Simulation summary

Task: estimate the PBEsol result for TcCoAlSi (F-43m).
Answer: logarithmic average phonon frequency ω_log 21.6 meV and λ⟨ω²⟩ 170 meV²